{"formula": "Zn diffusion along the coincidence interface of Ir(111) with Ti-terminated TiN(111)", "case": "matched at 16:13 surface cells, rotated by 13.9°, TiN strained by 0.8% and 0.8%", "xc": "DFT (r2SCAN)", "remark": "this method missed its lab check; an idealized interface; metastable, as the host can rebuild around the defect", "energy of the Zn_Ir–v_Ir pair above the most favourable Zn configuration there [eV]": 1.25}